Computed values

Compound; Case; Theory; Remark; Result
wurtzite GaN; substitutional Sr impurity at the Ga site, charge state -1; PBEsol (partly with r2SCAN force constants) + T-matrix; "not checked against measurements; the defect's scattering is probably a little low; a charged defect's resonance can depend on the cell's size; from a small supercell, whose images affect the defect strongly"; lowest resonant phonon-scattering frequency (sharp or broad, from the scattering phase shifts) 2.7 THz
reaction H2* → 2 H* on Ru/Si-terminated CsCl-type RuSi(110) precovered with 6.2 P per nm²; 0.97 nm² surface supercell; RPBE//rev-vdW-DF2; not checked against measurements; reaction energy (each species adsorbed separately) 0.11 eV
inward diffusion of B at the Al/Rh-terminated RhAl(110) surface; 1.3 B atoms/nm², from its most stable site on the surface to that up to 2.15 Å deep; rev-vdW-DF2 + harmonic transition-state theory; "not checked against measurements; run without spin, though it may be magnetic"; "log10 of the rate constant in s⁻¹ (200 °C) 2.9; log10 of the rate constant in s⁻¹ (300 °C) 4.6; log10 of the rate constant in s⁻¹ (400 °C) 5.8"
step Mo((CH₃)₃CN)2(N(CH₃)₂)2* ⟶ Mo((CH₃)₃CN)(N(CH₃)₂)2* + (CH₃)₃CN* over Mo(321) bearing 5.4 × 10¹⁴ CO cm⁻²; 1.67 nm² surface supercell; harmonic transition-state theory on optB88-vdW//rev-vdW-DF2; "the same calculation in rev-vdW-DF2 missed its lab check on clean surfaces' barriers; the barrier may be far too high, as the path may not begin at the reactant's lowest pose; the layer rearranges into a higher form than its reference, and a lower one may exist; may be too fast, as any rise to the separated fragments isn't counted"; "log10 of the forward rate constant in s⁻¹ (200 °C) 4.6; log10 of the forward rate constant in s⁻¹ (300 °C) 5.8; log10 of the forward rate constant in s⁻¹ (400 °C) 6.6; log10 of the reaction probability per collision from the gas (300 °C, if the layer doesn't block it) 0.0"